DFT results

compound  space group  system  method  remark  result
titanium silicon carbide  P6₃/mmc, #194  tin diffusing by the vacancy mechanism, substituting for Si, as a complex with a vacant Si site  r²SCAN  -  Bader charge on Sn in the most stable configuration -0.83 e; Sn magnetic moment in the lowest-energy configuration 0 μ_B; defect-induced volume change upon relaxation, lowest-energy state 8.0 Å3; shortest Sn-Ti distance in the lowest-energy state 2.72 Å; shortest Sn-Si distance in the lowest-energy state 2.98 Å
platinum dialuminide  Fm3̄m, #225  tin replacing aluminum (Sn_Al)  r²SCAN  -  Bader charge on Sn 0.55 e; Sn magnetic moment 0 μ_B; relaxation volume ΔV_rel 7.5 Å3; minimum Sn-Pt distance 2.65 Å; minimum Sn-Al distance 2.99 Å
wurtzite (B4) ZnO with a bare (101̄0) surface  -  Sn atom (in C6H18N3Sn; bonded to 3 N, and to 2 O of the surface) of the adsorbed product of the step Sn(NMe2)4 → Sn(NMe2)3* + NMe2*, coverage = 0.75/nm2  r2SCAN on r2SCAN+rVV10 geometries  the product may have lower forms  Bader atomic charge q(Sn) in the electronic ground state 2.20 e; Bader charge of Sn with the core hole (hole charge included) 2.38 e; Bader electron gain ΔN of the adsorbate in response to core ionization (overestimates the transferred charge) 0.36